Calculated properties

r2SCAN meta-GGA run on wurtzite AlP [P63mc], -1.6% biaxial strain in the (0001) plane finished: volume = 20.0 Å³/atom
DFT-LDA run on TlInCl4Br2 [P1] (remark: doubtful) finished: hole mass (harmonic mean over directions) = 2.587 m_e
r2SCAN meta-GGA run on YScS2 [P4/mmm] finished: density of states within about 0.4 eV of the Fermi level = 0.510 states/eV per atom, shear modulus (Hill average) = 51.72 GPa, Young's modulus (Hill average) = 132.6 GPa, highest zone-centre vibration of the computed cell = 335.6 cm⁻¹, energy of mixing from ScS and YS in the Fm-3m structure = 37.05 meV/atom, Poisson's ratio (Hill average) = 0.281
MACE-MPA-0 (machine-learned potential) run on ordered Ta0.5Nb0.5Co3Al2 [I4/mmm], -2.25% biaxial strain in the (001) plane finished: lowest optical phonon at the zone centre (negative if imaginary) = 89.77 cm⁻¹
HSE06 hybrid DFT run on ordered GaP0.2As0.2Sb0.6 [R3m] finished: formation energy = -0.28 eV/atom
rVV10 run on Bi2Sb2SSeTe4 [Cm], +2% uniaxial strain along [001] finished: computed smallest direct gap = 0.185 eV
HSE06 hybrid DFT run on In2NP [Pmm2] (remark: doubtful: it includes the strain energy of another functional's geometry) finished: formation energy = 0.01 eV/atom
TM run on ZrNbP [I4/mmm] finished: density of states within about 0.2 eV of the Fermi level = 0.514 states/eV per atom
r²SCAN+rVV10 run on SnPt2Se6 [C2/m] finished: electron effective mass = 0.42 m_e
r2SCAN meta-GGA run on GeTe2 [Fdd2] finished: lowest optical phonon at the zone centre (negative if imaginary) = 14.62 cm⁻¹
HSE06 hybrid DFT run on Hf2WSSe5 [P3m1] finished: computed band gap = 0.00 eV
r2SCAN meta-GGA run on Co3InC [Pm-3m] (remark: doubtful: a missing or small moment may come from starting with too little spin, or none) finished: volume = 10.9 Å³/atom